Calculated properties

crystal; space group; system; method; remark; result
ScCu2Si2; I4/mmm; neutral Si vacancy, 25-atom cell; r²SCAN; -; "mean outward relaxation of the nearest neighbours around the defect -0.122 Å; greatest distance moved by any host atom 0.275 Å"
LaZnSi; P-6m2; (11-20) surface, 10.4 Å film; GAM; doubtful: it includes the strain energy of another functional's geometry; surface energy per unit area 1.09 J/m²
MgNi4O8; R-3m; Co substituting for Ni (site 2 of 2), 1 in 8; GGA-PBEsol; -; "unit-cell edge length a 5.614 Å; c lattice constant 14.52 Å; doped-site bond distance d_avg, averaged over the 6 nearest neighbours 1.908 Å; atomic volume change ΔΩ/Ω_0 -1.514 %"
monoclinic ZnAg₂F₅; Cc, no. 9; point defect In_Zn, 1/4 substitution; GGA-PBEsol; -; ΔE_sub -2.01 eV